DFT results

Compound; Space group; System; Theory; Density of electronic states g(E) within roughly 0.2 eV on either side of the Fermi level [states/eV per atom]
PbSnZnTe3; I4mm; -; r2SCAN meta-GGA; 0.170
LaBi; P4/mmm; at 1.5 GPa; DFT-LDA; 0.496